Calculations on GeSc2TeS3 [Imm2] (+1.2% biaxial strain in the (001) plane) with LDA yield a largest Te–ligand distance in the first coordination shell of 2.893 Å and an ε⊥ (normal to the (001) plane) of -0.516 %.

Calculations on ordered W0.5Mo0.5Te2 [Cm, monoclinic] (at 3 GPa) with PBE+D3(BJ) yield a largest Te–ligand distance in the first coordination shell of 2.711 Å and a relative volume change of -5.201 %.

Calculations on MoTe2 [P2_1/m, monoclinic] (-0.8% biaxial strain in the (001) plane) with PBE+D3(BJ) yield a largest Te–ligand distance in the first coordination shell of 2.793 Å and an ε⊥ (normal to the (001) plane) of 0.894 %.

With PBEsol, we obtain for ordered PbSe0.5Te0.5 [Pmc2_1, orthorhombic] a largest Te–ligand distance in the first coordination shell of 3.238 Å.